According to HSE06@PBE, BaCdAsF (P4/nmm) has a theoretical band gap of 1.65 eV.

At the r2SCAN meta-GGA level, tetragonal PtCuAl2 (P4/mmm, no. 123) shows a theoretical band gap of 0.00 eV.

At the r²SCAN+rVV10 level, Pb2SiC (Cm) shows a theoretical band gap of 0.00 eV.

At the HSE06+D3(BJ) level, cubic Na3BiSe4 (I-43m, no. 217) shows a theoretical band gap of 0.68 eV.